{"formula": "Ho8Cu9Pb7", "sg": "Fmm2, No. 42", "case": "treated as non-magnetic", "xc": "r2SCAN meta-GGA", "E_f [eV per atom]": -0.4}
{"formula": "alpha-Cu3V2O8", "sg": "P-1, No. 2", "xc": "r²SCAN+U+rVV10", "E_f [eV per atom]": -1.6}
{"formula": "Ce2BiN", "sg": "P4/nmm", "xc": "r²SCAN+rVV10", "E_f [eV per atom]": -1.4}
{"formula": "Zr5MoZn4", "sg": "P4/mmm, No. 123", "xc": "r2SCAN meta-GGA", "E_f [eV per atom]": -0.3}